Computed values

Crystal; Space group; System; Functional; Result
α-NdB3O6; -; -; DFT-r2SCAN; energy of formation -2.96 eV/atom
BeSiP2; Pna21; -; DFT-r2SCAN; "shear modulus 75 GPa; Young's modulus 180 GPa"
B1 KH; -; -; DFT-HSE06; "highest vibration at Γ, without the longitudinal shift, in HSE06 454 cm⁻¹; strength of the strongest infrared line in HSE06 2896 km/mol per formula unit; strength per volume of all the infrared lines in HSE06 63.34 km/mol per Å³; share of the strongest infrared line in the strength of all, in HSE06 100 %; frequency of the strongest infrared line in HSE06 454 cm⁻¹"
NaNbO2; No. 187; temperature: 300; DFT-HSE06; "lattice thermal conductivity in its best direction at 300 K by the Boltzmann equation in HSE06 42.43 W/(m K); mean lattice thermal conductivity with one isotope of each element at 300 K by the Boltzmann equation in HSE06 31.59 W/(m K); share of the heat-carrying phonons' scattering that is by four-phonon collisions at 300 K by the Boltzmann equation in HSE06 7.4 %; free path beyond which half of the heat is carried at 300 K by the Boltzmann equation in HSE06 45.6 nm; lattice thermal conductivity along a at 300 K by the Boltzmann equation in HSE06 42.43 W/(m K); lattice thermal conductivity along b at 300 K by the Boltzmann equation in HSE06 42.43 W/(m K)"
DyTa3Se6; No. 182; -; r2SCAN with the gap of HSE06, with independent particles; "film's extinction coefficient k at 365 nm 1.24; film's refractive index n at 365 nm 2.85"
Ba3Ga2Ge4; No. 63; -; DFT-r2SCAN; energy of formation -0.63 eV/atom
FeAlN2; No. 115; -; DFT-r2SCAN; "largest atomic moment 3.34 μB; magnetisation 0.00 T; lead of parallel spins over the best other order -627 meV per magnetic atom"
Be6GeO8; No. 111; temperature: 300; Boltzmann equation in PET-MAD, on a structure that the potential relaxed and DFT didn't; "share of the lattice thermal conductivity that is tunnelling between modes at 300 K by the Boltzmann equation in a learned potential 0.81 %; share of the heat-carrying phonons' scattering that is by four-phonon collisions at 300 K by the Boltzmann equation in a learned potential 1.9 %; free path beyond which half of the heat is carried at 300 K by the Boltzmann equation in a learned potential 107.2 nm; lattice thermal conductivity along a at 300 K by the Boltzmann equation in a learned potential 70.80 W/(m K); lattice thermal conductivity along b at 300 K by the Boltzmann equation in a learned potential 70.80 W/(m K); lattice thermal conductivity along c at 300 K by the Boltzmann equation in a learned potential 51.71 W/(m K)"
AgInTe2; I-42d; (101) surface; r2SCAN+rVV10; surface energy 0.41 J/m2
NaInTe2; No. 122; -; DFT-r2SCAN; net moment 0.00 μB/atom
SrCdSn2O6; R3; -; DFT-HSE06; energy of formation -1.84 eV/atom
Cu2AuTaTe4; No. 111; temperature: 600, bands: hse06, carriers: electrons, doping: 19; AMSET without the carriers' screening of phonons (r2SCAN's bands fitted to HSE06's, with spin-orbit coupling); "Seebeck coefficient with 10¹⁹ electrons per cm³ at 600 K by AMSET -417 μV/K; peak power factor with electrons at 600 K by AMSET 16.3 μW/(cm K²); peak power factor with electrons at 600 K by AMSET along the best axis 21.9 μW/(cm K²); ratio of the best axis's peak power factor with electrons at 600 K by AMSET to the worst axis's at that doping 4.0; peak figure of merit with electrons at 600 K for an assumed lattice 0.68"